Calculated properties

When a substrate-free ZrO2 film 3 cation layers thick, cut parallel to the (111) plane of the non-polar Pbcn crystal (hkl relative to a 5.0 Å × 5.6 Å × 5.2 Å cell, unpassivated) is calculated with LDA on r²SCAN+rVV10 geometries (remark: not checked against measurements), the energy of the crystal that it was cut from relative to the bulk monoclinic (P21/c) phase is 198.1 meV per cation.
When a slab model of the orthorhombic Pca21 HfO2 (111) surface (free-standing, 5 cation layers) (polar along c, peroxide formed by adding 1 O to each face of the 45 Å² cell) is calculated with r²SCAN+rVV10 (remark: not checked against measurements), the energy of the crystal that it was cut from relative to the bulk monoclinic (P21/c) phase is 44.8 meV per cation, the vacuum level at the polarization's positive face minus that at its negative face is -2.51 eV and the change in ionisation energy from the bare film (from the bulk band edge, mean of both faces) is 0.29 eV.